Simulation summary

SrBaNaO$_{6}$I in F$\bar{4}$3m was studied in HSE06 hybrid DFT (remark: doubtful: it includes the strain energy of another functional's geometry), where its NaBa$_{2}$O$_{6}$I–NaSr$_{2}$O$_{6}$I mixing energy (Fm$\bar{3}$m endmembers as reference) equals 6.228 meV atom⁻¹.